B3LYP-D4/C-PCM gives the third intermediate in the aqueous oxidation of the In-P bond of In(OH)2(H2O)-PH2 (a cluster model of InP) by H2O2 (2 further explicit waters, etchant at 1 mol/L, multistep oxidation; at this point: with the bond whole and a new group other than water on the metal after the oxidant has split) an interatomic distance r(In-P) for the bond to the departing group of 2.554 Å.
B3LYP-D4/C-PCM gives TS2 of the aqueous In(OH)₂(H₂O)-PH₂ + H2O reaction (In–P cleavage, cluster model of InP) (1 further explicit water, in pure water, hydrolysis; at this point: In-P breaks) an interatomic distance r(In-P) for the bond to the departing group of 3.249 Å and a magnitude of the unstable-mode frequency of 40 1/cm.